{"compound": "ScPt12B6", "space_group": "Cmc21", "method": "r²SCAN", "net magnetic moment μ [Bohr magnetons per atom]": 0.00}
{"compound": "Nb2NiSi2 (20-1) surface", "space_group": "C2/m", "method": "the study of adsorption in HSE06 (starting from r2SCAN's structures)", "Ead of O using HSE06 [eV]": -0.789}